Calculated properties

When MoZn (space group P21/m) is calculated with HSE (remark: doubtful: it includes the strain energy of another functional's geometry), the formation energy is 0.09 eV per atom.
We ran RPA@r2SCAN on Mg$_{2}$B (magnesium boride) (space group P$\bar{3}$m1) (remark: doubtful: it includes the strain energy of another functional's geometry) and found that its formation energy is -0.07 eV per atom.
We ran HSE on Y3ZrTi2N6 (space group C2/m) and found that its formation energy is -1.75 eV per atom.
We ran PET-OMAD-S (machine-learned potential) on Zn$_{4}$Cd$_{2}$Se$_{3}$Te$_{3}$ (space group P3m1) and found that its formation energy is -0.48 eV per atom.